According to r²SCAN, an O atom (bonded to 1 In, 1 Ga and 2 Zn at 1.94 to 2.15 Å) in amorphous phase of InGaZnO$_4$ (3 K/ps quench) (pristine structure from quench run 3) (remark: such values missed their lab check; a learned potential made the glass) has a quadrupole coupling C_Q of ¹⁷O of 2.83 MHz and a field-gradient asymmetry η of 0.15.